Computed values

| Crystal | Symmetry | Case | Theory | Remark | Result |
|---|---|---|---|---|---|
| L12 CuAu₃ | - | -3% uniaxial strain along [111] | PET-OMAD-S (machine-learned potential) | - | frequency of the lowest Γ-point optical mode (negative values denote imaginary frequencies) 80.62 cm-1 |
| Sn3Ge3C2 | R3m | - | r²SCAN | - | average DOS within approximately ±0.2 eV of the Fermi level 0.309 states/eV per atom |
| Ga₄HgP₄Te | No. 160 | - | PET-MAD-S 1.6 (machine-learned potential) | without LO-TO splitting | highest Γ-point phonon frequency 374 cm-1 |
| Mg3BN3 | P63/mmc | +0.75% biaxial strain in the (0001) plane | HSE | - | calculated Eg (direct) 2.502 eV; strain energy per atom 0.962 meV atom⁻¹; mean biaxial stress (tension positive) 1.635 GPa |
| VSe₂ | No. 166 | - | rev-vdW-DF2 | - | average DOS within approximately ±0.4 eV of the Fermi level 0.688 states/eV per atom; near-EF spin polarization 14.45 %; max. atomic spin moment ms 0.696 Bohr magnetons |
| zincblende BeS | No. 216 | +1.5% biaxial strain in the (110) plane | HSE | - | calculated Eg (direct) 6.563 eV |
| Al₆GaP₄As₃ | No. 160 | - | GGA-PBEsol | - | bulk modulus B0 80 GPa |
| LaFBrI | No. 160 | - | rVV10 | - | arithmetic mean of the Voigt and Reuss shear moduli 14.11 GPa; polycrystalline Young's modulus (Hill) 36.60 GPa; elastic modulus C11 82.50 GPa; elastic modulus C12 36.56 GPa; elastic modulus C13 11.58 GPa |
| Pd₂TiSb | No. 123 | - | HSE | - | Debye temperature from elastic constants 310.0 K |
| AlHfTi₆ | No. 187 | +1% biaxial strain in the (0001) plane, other dimensions held | PET-OMat-S (machine-learned potential) | - | strain energy per atom 2.406 meV atom⁻¹; mean biaxial stress (tension positive) 2.196 GPa |
| WZrGeS₆ | No. 156 | - | r2SCAN+rVV10 | - | mass density 4.988 g/cm^3; mean NN distance 2.463 angstrom; lattice parameter a 3.448 angstrom; length of lattice vector c 17.47 angstrom; mean distance between the tungsten site and the 6 closest atoms 2.451 angstrom |
| Li2BiSbTe4 | P2/m | - | GGA-PBEsol | - | formation energy from the elements -0.48 eV per atom |
| Al₂Ga₃PSb₄ | No. 160 | - | DFT-LDA | doubtful: it includes the strain energy of another functional's geometry | formation energy from the elements -0.13 eV per atom |
| MgCaPH | No. 166 | -1% biaxial strain in the (11-20) plane | HSE03 | without LO-TO splitting | highest Γ-point phonon frequency 1177 cm-1 |
| Cs₂TeN₂ | No. 166 | - | GGA-PBEsol | - | formation energy from the elements -0.64 eV per atom |
| ZrHfGeN | No. 187 | - | r2SCAN-L | - | formation energy from the elements -1.19 eV per atom |
| InAuTe₂ | No. 1 | +1.6% biaxial strain in the (001) plane | DSH | - | calculated Eg (direct) 1.596 eV |
| Fe₆Ta₃ZrHf₂ | No. 65 | - | r2SCAN+rVV10 | - | net magnetic moment μ 0.30 μB per atom |
| Pt₂HfSe₅Te | No. 156 | -2.4% biaxial strain in the (0001) plane, other dimensions held | HISS | - | calculated Eg (direct) 1.496 eV |
| Zn₃Pt₂Rh | No. 123 | - | DFT-LDA | doubtful: it includes the strain energy of another functional's geometry | formation energy from the elements -0.50 eV per atom |
| CdHgBe5S7 | R3m | - | GGA-PBEsol | - | Debye temperature from elastic constants 411.1 K |
| ordered Si₀.₅Sn₀.₅ | No. 186 | - | HSE | - | lattice parameter a 4.246 angstrom; length of lattice vector c 27.77 angstrom; mass density 4.498 g/cm^3; mean NN distance 2.600 angstrom; minimum first-shell coordination distance d_min of Sn 2.599 angstrom; d_max from Sn to its first coordination shell 2.615 angstrom |
| CuLa₂LiO₂S₂ | No. 115 | -0.8% biaxial strain in the (100) plane | r²SCAN | - | V/N 16.9 Å³ per atom |
| Bi₂Ca₄O | No. 139 | - | r²SCAN | - | V/N 26.4 Å³ per atom |
| MnBaSi | No. 129 | - | vdW-DF-cx | - | net magnetic moment μ 0.98 μB per atom |
| Pt₄La₄SbAs₃ | No. 44 | - | MACE-MPA-0 (machine-learned potential) | - | V/N 23.7 Å³ per atom |
| Bi₂PtSr | No. 65 | - | PET-OMAD-S (machine-learned potential) | - | formation energy from the elements -0.57 eV per atom |
| L11 CuPt | No. 166 | - | r2SCAN+SOC | - | average DOS within approximately ±0.2 eV of the Fermi level 0.403 states/eV per atom; average Fermi velocity 7.183 10⁵ m/s |
| La₂CCl₂ | No. 164 | on the lattice of Gd2CCl2 | r2SCAN+D3(BJ) | - | calculated energy gap 0.30 eV |
| Al₂CuRu | No. 160 | - | r²SCAN | - | mass density 6.591 g/cm^3; mean NN distance 2.548 angstrom; lattice parameter a 2.825 angstrom; length of lattice vector c 23.90 angstrom; mean distance between the ruthenium site and the 12 closest atoms 2.681 angstrom |
| K₂Rb₂SeS | No. 31 | -0.5% biaxial strain in the (010) plane | GGA-PBEsol | - | V/N 33.1 Å³ per atom |
| RhSrKH₆ | No. 216 | - | r2SCAN+D3(BJ)-ATM | - | formation energy from the elements -0.59 eV per atom |